Simulation summary

[DFT-r2SCAN] wurtzite GaN [P63mc], Be on Ga's site next to F on N's site, charge -1, C1 but nearly Cs symmetry, local vibrational mode: the 3rd highest of 4, in a phonon gap: KE(defect Be)/KE(mode) = 0.34, modal KE fraction (N neighbour, 1.83 Å from defect Be) = 0.23, KE(N)/KE(mode) for N at 1.75 Å from defect Be (higher ratio of 2 such atoms) = 0.11, proportion of the vibrational mode's kinetic energy carried by an N neighbour 1.75 Å away from the Be of the defect (lesser share of 2 such neighbours) = 0.10, angle between the c axis and the displacement of the defect Be atom = 21 deg
[DFT-r2SCAN] 4H-SiC [P63mc], Mg on Si's site next to Si on C's site, 4H polytype, charge +3, Cs symmetry, local vibrational mode: the 4th highest of 4, mostly of atoms other than the defect's Si, in a phonon gap: mode KE fraction on one C (1.83 Å from defect Si) = 0.23, mode KE fraction on one C (1.82 Å from defect Si) = 0.23, mode KE fraction on one C (1.97 Å from defect Si) = 0.13, fraction of the mode's kinetic energy on one Si atom 2.44 Å from the defect Si (larger fraction of 2 such atoms) = 0.04, mode KE fraction on a Si neighbor at 2.44 Å from the defect Si (lower value of 2 such neighbors) = 0.04, mode KE fraction on one Mg (2.38 Å from defect Si) = 0.04
[DFT-r2SCAN] zinc-blende InP [F-43m], C on P's site next to O on P's site, charge 0, Cs symmetry, local vibrational mode: the 3rd highest of 6, mainly a stretch of In-C (remark: the structure may be metastable in r2SCAN): KE(defect C)/KE(mode) = 0.94, modal KE fraction (In neighbour, 2.27 Å from defect C) = 0.03, angular deviation from ⟨111⟩ of the motion of the carbon atom in the defect = 12 deg